Calculated properties

HSE06 on r2SCAN geometries predicts that a Zn atom (bonded to 4 O; 3.30 Å from the defect) at an O vacancy holding one H (charge -1; as H on metal; the missing O was bonded to 1 In and 2 Zn; nearest metals Zn at 1.9 Å, In at 2.2 Å, Zn at 2.4 Å, Ga at 3.0 Å and Zn at 3.5 Å) in amorphous InGaZnO4 (remark: such values missed their lab check; a learned potential made the glass; metals trap two of the electrons, and in HSE06 such forms are almost never as stable as charge +1) has a zinc-67 quadrupolar coupling C_Q of -15.6 MHz.